[PBEsol+U] LiBaSrCuO4 (space group Pmmm) (remark: doubtful: the gap is so narrow that the bands may be inverted): electron effective mass = 1.47 m_e
[HSE06+BSE] Mg2ZnO3 (space group Immm), at 4 GPa: 589 nm refractive index with excitonic contributions included = 1.947
[PBEsol] Be2PN3 (space group Cmc21), at 10 GPa: volume per atom = 7.5 Å³ per atom
[LDA] RbKLi2Se2 (space group P4mm), -3% biaxial strain in the (110) plane: static relative permittivity = 7.8